At the G0W0@r2SCAN (with r2SCAN's spin-orbit coupling added) level, Bi2WO6 (Pca21) shows a minimum vertical band gap from one-shot GW with spin-orbit coupling of 3.69 eV and a calculated minimum direct gap minus fundamental gap from G0W0 with spin-orbit coupling of 0.01 eV.
According to r2SCAN, cubic AlN (F-43m, cubic) has a calculated density of 3.27 g/cm³ and a cohesion energy of 5.81 eV atom⁻¹. Experimentally, AlN (2H, P63mc) has a density of 3.26 g/cm³. Experimentally, AlN (hexagonal, P63mc) has a cohesive energy of 5.8 eV per atom (atomization energy from thermochemical data at 298 K).